First-principles data

Calculations on CdZn5OTe5 (space group P3m1) with SevenNet-l3i5 (machine-learned potential) (remark: without LO-TO splitting) yield a highest-frequency Γ mode without LO–TO splitting of 502 1/cm.

With PBE, we obtain for a sheet of PbSe (+1.2% biaxial strain in its plane) a mean nearest-neighbour (NN) spacing of 2.808 Å, a thickness between the outermost atoms of 2.867 Å, a shortest Se–neighbor distance in the first coordination shell of 2.808 Å and a maximum first-shell Se–neighbour separation r_max of 3.151 Å.

With PBEsol, we obtain for δ′-niobium mononitride (space group P63/mmc) an E_form of -1.4 eV/atom. When NbN (phase not stated) is measured, the formation enthalpy is -59 kcal/mol (298 K).

Calculations on Cd3SeTe2 (space group C2) with vdW-DF-cx (remark: doubtful: so small a gap may close between the k-points) yield a theoretical band gap of 0.1 eV.

With HSE06@PBE, we obtain for Ga2Al2PAs3 (space group Cm) (-2% uniaxial strain along [100]) a theoretical min. direct gap of 1.643 eV.

With SevenNet-l3i5 (machine-learned potential), we obtain for CuNbO3 (space group R3c) an ω_max(Γ) of the simulation cell of 743.0 1/cm.

Calculations on Ti8Si5Ge3 (space group Pm) (+3% uniaxial strain along [010]) with PBE yield a lattice parameter along the a axis of 7.425 Å, a lattice parameter b of 3.638 Å, a unit-cell parameter c of 9.393 Å, a mass density of 4.947 g/cm^3, a mean nearest-neighbour (NN) spacing of 2.601 Å and a shortest Ti–neighbor distance in the first coordination shell of 2.591 Å.

Calculations on Pb3ZrTi2O9 (space group Cmmm) with LAK (remark: doubtful) yield an effective mass of electrons of 0.79 m₀.

With PBE+D3(BJ), we obtain for Ga3Al3As2PSb3 (space group P31m) (P31m order with 33% unlike pairs) (remark: doubtful: it includes the strain energy of another functional's geometry) a ΔE relative to the P31m ordered structure (67% unlike pairs) of 2.523 meV per atom.

With rev-vdW-DF2, we obtain for SnO (space group Fm-3m) an E_form of -1.0 eV/atom. Measurements on SnO (tetragonal, P4/nmm) find a formation enthalpy of -286 kJ/mol, or -1.48 eV/atom.

Calculations on Nb3Pt3SnGeSi2 (space group Pm) with r2SCAN yield a mass density of 10.55 g/cm^3, a mean nearest-neighbour (NN) spacing of 2.518 Å, a lattice parameter along the a axis of 6.605 Å, a lattice parameter b of 3.921 Å, a unit-cell parameter c of 6.794 Å and a ∠(a, c) of the conventional cell of 95.96 deg.

Calculations on Mg3FeSi2O8 (space group Pmc21) (+2.25% uniaxial strain along [010], other dimensions held) with PBEsol yield a maximum spin magnetic moment on a single atom of 3.575 μB, an E(ε) − E(0) of 4.412 meV per atom and a uniaxial stress (+ tensile, − compressive) of 6.347 GPa.

Calculations on SnHfO3 (space group R-3) with r2SCAN+rVV10 yield an effective mass of electrons of 0.98 m₀.

Calculations on CaCdF4 (space group Cmmm) with PBEsol yield a Voigt–Reuss–Hill shear modulus of 20.59 GPa and a Young's modulus E in the Hill approximation of 56.72 GPa.

With WC, we obtain for TiS2 (space group P-3m1) (on the lattice of SnS2) a theoretical min. direct gap of 0.256 eV.

With PET-MAD-S 1.6 (machine-learned potential), we obtain for SnSi3C4 (space group Pmm2) a lowest Γ-point phonon frequency excluding acoustic modes (imaginary reported as negative) of 172.2 1/cm.

With r2SCAN, we obtain for PtTeSe (space group P3m1) (remark: doubtful: it includes the strain energy of another functional's geometry) an E_form of -0.4 eV/atom.

Calculations on W3Ni (space group Pm-3m) with EAM (force field) yield a bulk modulus B0 of 155 GPa.

Calculations on Mo2RuCo (space group P4/mmm) (on the lattice of Ta2RuCo) with optB86b-vdW yield a net magnetic moment μ of 0.5 Bohr magnetons per atom.

Calculations on Ru3Co5 (space group Pmm2) (-1.5% biaxial strain in the (010) plane) with PBE yield a density of states within about 0.2 eV of the Fermi energy of 1.439 states/eV per atom.

Calculations on elemental gallium-I (+0.8% uniaxial strain along [010]) with PBEsol yield a density of states within about 0.2 eV of the Fermi energy of 0.202 states/eV per atom, an E(ε) − E(0) of 0.451 meV per atom and a uniaxial stress (+ tensile, − compressive) of 0.912 GPa.

Calculations on lanthanum gadolinium oxide (space group P3m1) with LDA (VWN) yield a maximum spin magnetic moment on a single atom of 6.885 μB.

With PBEsol, we obtain for Zr3TiSi4 (space group Pm) a density of states within about 0.2 eV of the Fermi energy of 0.285 states/eV per atom.

With SCAN, we obtain for CoRhAl4 (space group R-3m) a density of states within about 0.2 eV of the Fermi energy of 0.473 states/eV per atom.